Computed values

Calculations on C on Si's site in α-quartz SiO2 in P3221 (charge +1, spin 1/2, about C1 symmetry, nucleus: O with 1 Si at 1.66 Å, with the most spin) with r2SCAN on HSE06 geometries yield an e²qQ/h for ¹⁷O of -15.5 MHz and a net spin within the atom's Voronoi cell of 0.905 electrons. With r2SCAN on HSE06 geometries, we obtain for a vacancy on the O sublattice next to Si on the Hf site (VO–SiHf) in monoclinic hafnium(IV) oxide (charge +1, spin 1/2, on the O site with 3 Hf at a mean 2.08 Å, about C1 symmetry, nucleus: O with 3 Hf at 2.04 to 2.11 Å, 3.53 Å from the atom with the most spin) (remark: this charge is never the stable one) an e²qQ/h for ¹⁷O of 0.73 MHz and a net spin within the atom's Voronoi cell of 0.055 electrons.